DFT results

| Compound | System | Method | Work function Φ [eV] |
|---|---|---|---|
| CNb2S2 | ultrathin sheet | r2SCAN meta-GGA | 5.75 |